Ti at the symmetric Σ9 (221)[1-10] tilt GB in Rh (fcc), solute coverage of 1.15 nm⁻² / DFT (r2SCAN) (remark: this method missed its lab check) / segregation energy at the most stable site, relative to the most stable site in bulk Rh (negative = bound) -0.18 eV